DFT results

formula, space group, system, experiment, method, remark, result
GaAlAsSb, R3m, "neutral Ga_{Sb} center, 28-atom cell, μ_i = μ_i(pure element)", -, DFT (PBE), -, energy of formation 1.59 eV
AuCuSnBi, P3m1, "(11-20) surface, slab thickness = 8.9 Å", -, r2SCAN meta-GGA, -, work function φ 4.47 eV
lithium aluminum disulfide, P3m1, "(11-20) surface, slab thickness = 11.3 Å", -, revPBE, -, IP 5.99 eV
BiInSe3, -, "Ca_{In} center in a sheet, biaxially strained in plane by -0.8%, doped at 1 in 7", -, DFT-LDA, doubtful, work function φ 6.49 eV
β-lead monoxide, Pbcm, "isolated sheet, 1L", -, r2SCAN meta-GGA, -, effective mass of electrons 0.41 m0
rock-salt PbSe, Fm-3m, "(001) surface, 12.5 Å film", PbSe (Fm-3m): electron affinity 4.2 eV, rSCAN, -, CBM depth below vacuum 3.35 eV
AuBe, P213, -, -, AM05, -, density of states N(E) averaged over approximately E_F ± 0.2 eV 0.258 states/eV per atom
Sn2SiGeO8, Immm, -, -, DFT-LDA, -, heat of formation -2.11 eV per atom
Zr2Ni, I4/mcm, "neutral Ni vacancy, 24-atom cell", -, DFT-LDA, -, density of states N(E) averaged over approximately E_F ± 0.4 eV 1.070 states/eV per atom
HfSSe, -, isolated sheet, -, DFT (PBEsol), -, CBM depth below vacuum 5.06 eV
TiMoSi2, -, "(100)-oriented film, approximately 8 Å thick, indexed in the ordered unit cell, with Zr on the outermost Ti sites", -, DFT (PBE), -, work function φ 3.81 eV
yttrium niobate, P2/c, "(001) surface, slab thickness = 13.1 Å", -, DFT (PBEsol), -, nearest-neighbor distance averaged over all atoms 1.943 Å; geometric slab thickness excluding atomic radii 12.59 Å; shortest interatomic distance 1.824 Å
Nb2TaCN2, I4mm, "(110) surface, slab thickness = 4.4 Å", -, DFT-LDA, doubtful: it includes the strain energy of another functional's geometry, surface energy γ 1.62 J m⁻²
Cd5ZnS3Se3, P3m1, "Cl substituting for S (next to 4 Cd), 1 in 9", -, PBE+D3(BJ), doubtful: it includes the strain energy of another functional's geometry, substitutional energy 0.57 eV
SnPb3O4, I4mm, "sheet, 2 layers", -, DFT-LDA, doubtful, CBM depth below vacuum 2.31 eV
3R-silver indium oxide, -, "Mg_{In} center, Mg doping level: 25%", -, DFT (PBEsol), -, unit-cell edge length a 3.227 Å; c-axis lattice parameter 18.60 Å; average distance from the dopant site to its 6 nearest neighbors 2.119 Å; relative change in volume per atom -4.298 %